DFT results

crystal & symmetry & system & theory & remark & result \\
\hline
BaCaHg$_2$Bi$_4$ & Imma & - & DFT (PBEsol) & doubtful & density of states within about 0.4 eV of the Fermi energy 0.458 states/eV per atom \\
YIn$_2$Hf$_3$C$_5$N & P1 & - & r2SCAN meta-GGA & - & density of states within about 0.4 eV of the Fermi energy 0.385 states/eV per atom \\
NbPt$_3$S$_8$ & P$\bar{3}$m1 & +2.4% isotropic strain within the (0001) plane & r2SCAN+D3(BJ) & - & density of states within about 0.4 eV of the Fermi energy 0.215 states/eV per atom; strain-induced change in total energy 13.98 meV/atom; mean in-plane normal stress in the tension-positive convention 4.880 GPa \\
Zr$_4$Ta$_4$SiGe$_3$ & Pm & keeping the Zr$_4$Mo$_4$SiGe$_3$ lattice & DFT (PBEsol) & - & density of states within about 0.4 eV of the Fermi energy 0.538 states/eV per atom; Hill-averaged shear modulus G$_H$ 105.8 GPa; VRH-averaged elastic modulus E 272.3 GPa; VRH Poisson's ratio 0.286; longitudinal wave speed c$_L$ in a polycrystal 5.690 km/s; S-wave velocity of the polycrystalline material 3.114 km/s \\
NbPt$_3$S$_3$Se$_5$ & P3m1 & [0001] axis strained uniaxially by +0.75% & rVV10 & - & density of states within about 0.4 eV of the Fermi energy 0.350 states/eV per atom; strain-induced change in total energy 0.099 meV/atom; applied uniaxial stress (σ > 0 for tension) 0.216 GPa \\
RhIn$_2$ & Fm$\bar{3}$m & - & WC & - & density of states within about 0.4 eV of the Fermi energy 0.504 states/eV per atom \\
NbTa$_5$Mo$_6$ & Immm & at 6 GPa & HSE06 hybrid DFT & - & density of states within about 0.4 eV of the Fermi energy 0.606 states/eV per atom \\
V$_2$WMoS$_8$ & Imm2 & - & OFR2 & - & density of states within about 0.4 eV of the Fermi energy 0.206 states/eV per atom; electron spin polarization in an energy window around E$_F$ -47.15 %; maximum atom-resolved spin moment 0.885 μB \\
Zr$_3$WSe$_8$ & R$\bar{3}$m & - & rVV10 & - & density of states within about 0.4 eV of the Fermi energy 0.458 states/eV per atom; Hill-averaged shear modulus G$_H$ 16.36 GPa; VRH-averaged elastic modulus E 42.73 GPa; elastic constant C$_{11}$ 104.3 GPa; elastic constant C$_{12}$ 22.50 GPa; elastic constant C$_{13}$ 13.98 GPa \\
TaSn$_3$Se$_8$ & P$\bar{3}$m1 & - & r2SCAN+rVV10 & - & density of states within about 0.4 eV of the Fermi energy 0.211 states/eV per atom \\
Co$_2$AgS$_4$ & Fd$\bar{3}$m & - & LAK & - & density of states within about 0.4 eV of the Fermi energy 0.456 states/eV per atom \\
Ta$_4$Nb$_7$ & P$\bar{1}$ & - & SG4 & - & density of states within about 0.4 eV of the Fermi energy 1.419 states/eV per atom \\
In$_5$GaAs$_2$Sb$_4$ & Pm & [010] axis strained uniaxially by +1% & OFR2 & - & density of states within about 0.4 eV of the Fermi energy 0.492 states/eV per atom \\
Sr$_4$MgZn$_3$ & Cmmm & - & AM05 & - & density of states within about 0.4 eV of the Fermi energy 0.708 states/eV per atom \\
Hf$_7$AlC$_2$N$_2$ & Pmm2 & +1.5% isotropic strain within the (001) plane & r2SCAN meta-GGA & - & density of states within about 0.4 eV of the Fermi energy 0.455 states/eV per atom; strain-induced change in total energy 8.707 meV/atom; mean in-plane normal stress in the tension-positive convention 5.980 GPa \\
Ir$_2$Pt$_5$Ge$_3$Si$_5$ & R3m & keeping the Co$_2$Pt$_5$Ge$_3$Si$_5$ lattice & DFT (PBEsol) & - & density of states within about 0.4 eV of the Fermi energy 0.478 states/eV per atom \\
Ba3MnSb2O6 & P-3m1 & at 3 GPa & HLE17 & - & density of states within about 0.4 eV of the Fermi energy 0.213 states/eV per atom; electron spin polarization in an energy window around E$_F$ 15.35 %; maximum atom-resolved spin moment 4.530 μB \\
La$_3$O$_8$ & P$\bar{6}$2m & - & LDA+U & - & density of states within about 0.4 eV of the Fermi energy 1.282 states/eV per atom; elastic constant C$_{11}$ 103.4 GPa; elastic constant C$_{12}$ 113.3 GPa; elastic constant C$_{13}$ 2.16 GPa; elastic constant C$_{33}$ 214.0 GPa; elastic constant C$_{44}$ 1.22 GPa \\
Tl$_2$BiO$_5$ & C2/c & - & HSE06 hybrid DFT & - & density of states within about 0.4 eV of the Fermi energy 0.145 states/eV per atom \\
TaW3S7Se & P3m1 & - & GFN1-xTB (tight binding) & - & density of states within about 0.4 eV of the Fermi energy 0.330 states/eV per atom \\
Ti$_2$Co$_3$NiAl$_{10}$ & Amm2 & [010] axis strained uniaxially by +1.6% & r2SCAN+rVV10 & - & density of states within about 0.4 eV of the Fermi energy 0.433 states/eV per atom \\
W$_2$VSnS$_8$ & Imm2 & -2.25% isotropic strain within the (010) plane & r2SCAN+rVV10 & - & density of states within about 0.4 eV of the Fermi energy 0.205 states/eV per atom; electron spin polarization in an energy window around E$_F$ 32.14 %; maximum atom-resolved spin moment 1.256 μB \\
Ba$_3$Cu$_6$SiGe$_2$ & C2/m & C2/m ordering, 67% unlike pairs & HSE06 hybrid DFT & - & density of states within about 0.4 eV of the Fermi energy 0.325 states/eV per atom \\
CaSn$_2$Cu$_3$O$_6$ & P4mm & - & MN15-L & - & density of states within about 0.4 eV of the Fermi energy 0.346 states/eV per atom \\
ZrTi$_5$S$_8$ & Cmmm & [001] axis strained uniaxially by +3% & r2SCAN meta-GGA & - & density of states within about 0.4 eV of the Fermi energy 0.735 states/eV per atom; applied uniaxial stress (σ > 0 for tension) 4.481 GPa \\
MoW$_3$Co$_8$ & P$\bar{4}$m2 & - & r2SCAN meta-GGA & - & density of states within about 0.4 eV of the Fermi energy 1.037 states/eV per atom; electron spin polarization in an energy window around E$_F$ -30.14 %; maximum atom-resolved spin moment 1.909 μB \\
CrNi$_2$Al$_3$ & P4/mmm & - & BEEF-vdW & not the ground state & density of states within about 0.4 eV of the Fermi energy 0.612 states/eV per atom; maximum atom-resolved spin moment 2.112 μB \\
ScNbN$_2$ & P3m1 & - & BLYP & - & density of states within about 0.4 eV of the Fermi energy 0.285 states/eV per atom \\
Sn3Si3C4Ge2 & P3m1 & at 4 GPa & rVV10 & - & density of states within about 0.4 eV of the Fermi energy 0.138 states/eV per atom \\
Li$_5$Ir$_6$Al & Immm & keeping the Mg$_5$Ir$_6$Al lattice & HSE06 hybrid DFT & - & density of states within about 0.4 eV of the Fermi energy 0.654 states/eV per atom \\
NiSn$_4$ & P3$_1$21 & keeping the IrSn$_4$ lattice & r2SCAN+rVV10 & - & density of states within about 0.4 eV of the Fermi energy 0.420 states/eV per atom \\
Ta$_4$Ru$_2$NiAl$_9$ & P4mm & - & MGGAC & - & density of states within about 0.4 eV of the Fermi energy 0.586 states/eV per atom \\